{"compound": "Al₇BN₈", "space_group": "Cm", "system": "Sc substituting for Al, chemically ordered alloy, 4b site, 4 N neighbors, mean bond length 1.90 Å", "method": "HSE", "remark": "less sure for a partly filled d or f shell; the host's gap may be too narrow", "(0/+2) CTL above the VBM [eV]": 0.69, "(0/+2) CTL below the CBM [eV]": 4.36, "(-1/0) CTL above the VBM [eV]": 4.43, "(-1/0) CTL below the CBM [eV]": 0.61}
{"compound": "sphalerite (ZnS)", "system": "As interstitial", "method": "DD-RSH-CAM", "remark": "a lower state may be missing; a charge may not be stable; this method missed its lab check", "(0/+1) CTL above the VBM [eV]": 2.31, "(0/+1) CTL below the CBM [eV]": 1.79, "(-1/0) CTL above the VBM [eV]": 2.54, "(-1/0) CTL below the CBM [eV]": 1.55}